First-principles data

| crystal | symmetry | functional | result | lab value |
|---|---|---|---|---|
| intermetallic FePd3 | P63/mmc | DFT-r2SCAN | maximum local magnetic moment 3.55 μ_B; saturation magnetisation μ_0M_s 0.87 T; Fermi-level spin polarization magnitude 41 %; min(E_non-FM) − EFM 87 meV per magnetic atom | FePd3 (Cu3Au type, Pm-3m): ordered moment = 2.7 μB (for Fe), saturation moment per atom = 1.09 μB (0 K, ordered state) |
| Cu4BeP2 | Ibam | DFT-r2SCAN | formation energy -0.02 eV/atom | - |